Formula	Space group	System	Theory	Remark	Result
trigonal BiCdKCl6	P312	F_i⁰, periodic cell with 27 atoms	DFT-LDA	-	computed max. energy gap near EF 2.759 eV; computed gap between the highest occupied and lowest unoccupied levels 0.676 eV
cubic In2Y6C	Fm-3m	N_C, substitution level 1/4	r²SCAN	-	electronic density of states near the Fermi level (within about 0.4 eV) 0.709 states/eV per atom
Fe2NiAl3	P4/mmm	In substituting for Al (next to 6 Al and 8 Fe), 1 in 12	AM05	-	electronic density of states near the Fermi level (within about 0.4 eV) 0.847 states/eV per atom; spin polarisation near the Fermi level -34.58 %; total magnetization of the cell 3.325 μ_B; highest spin magnetic moment among all atomic sites 0.448 μ_B
monoclinic beryllium diphosphide (BeP2)	C2/c	vanadium dopant on a phosphorus site (site 1 of 5), substitution level 1/16	PBEsol+DMFT	-	max. long-lived d moment (PM state) 3.931 μ_B; maximum short-time (τ = 0) d-shell moment 4.048 μ_B
tetragonal PtTi2ScN(100) slab	I4/mcm	t_film = 8.5 Å	GAM	-	electronic density of states near the Fermi level (within about 0.2 eV) 0.852 states/eV per atom
trigonal Pt4SSe7	P3m1	Li_i⁰, periodic cell with 36 atoms	r2SCAN+D3(BJ)-ATM	-	electronic density of states near the Fermi level (within about 0.4 eV) 0.277 states/eV per atom
trigonal AgMgCl3	P-31m	Al_Mg, substitution level 1/6	GGA-PBEsol	-	substitution energy E_sub 2.8 eV
MgAu6In	P-6m2	neutral Au vacancy (site 1 of 2), 24-atom cell, from the pure elements	PET-MAD-S 1.6 (machine-learned potential)	-	formation energy 0.4 eV
cubic niobium monoxide (NbO)	Pm-3m	Er_Nb, substitution level 1/12	HSE	-	total magnetization of the cell 2.765 μ_B; highest spin magnetic moment among all atomic sites 2.707 μ_B
tetragonal Ir2LaMg4	P4_2/mnm	-	r2SCAN+rVV10	doubtful: it includes the strain energy of another functional's geometry	heat of formation -0.4 eV atom⁻¹
monoclinic YHOSe(100) slab	P2_1/m	t_film = 20.6 Å	SevenNet-l3i5+D3(BJ) (machine-learned potential)	-	surface formation energy 0.6 J/m²
rhombohedral Pd3Pt2Y	R-3m	-	PET-OMAD-S (machine-learned potential)	-	average volume per atom 16 A^3/atom
orthorhombic InSc2N	Cmcm	V_Sc⁰ (4-fold site), periodic cell with 32 atoms	GGA-PBEsol	-	electronic density of states near the Fermi level (within about 0.4 eV) 0.512 states/eV per atom
tetragonal FeMnSr3O7	I4mm	F_O (next to 1 Fe and 1 Mn), substitution level 1/28	HSE	doubtful: the cell isn't fully relaxed	electronic density of states near the Fermi level (within about 0.4 eV) 0.037 states/eV per atom; spin polarisation near the Fermi level 90.52 %; total magnetization of the cell 29 μ_B; highest spin magnetic moment among all atomic sites 3.977 μ_B
AlB2As3	I-4m2	-	HSE	doubtful: it includes the strain energy of another functional's geometry	heat of formation -0.1 eV atom⁻¹
rhombohedral Ga5N2As2Sb	R3m	Si_As (site 1 of 2), substitution level 1/8	HSE	doubtful: it includes the strain energy of another functional's geometry	substitution energy E_sub 1.4 eV